Computed values

formula; system; theory; remark; net Bader charge of the selenium atom in the ground state [e]; final-state Bader charge of Se, including the core-hole charge [e]; increase in the adsorbate's Bader electron population with the core hole (an overestimate of the charge transfer)
hydroxylated m-ZrO₂(1̄11) at a bridging OH coverage of 4.5 nm⁻²; "Se atom (in HSe; bonded to H, and to Zr of the surface; accepting 2 H bonds from O) of reacted H2Se (split into HSe (on Zr) and H (on O)), adsorbed at an areal density of 0.75/nm²"; r2SCAN on r2SCAN+rVV10 geometries; other products may be lower; -0.51; -0.15; 0.30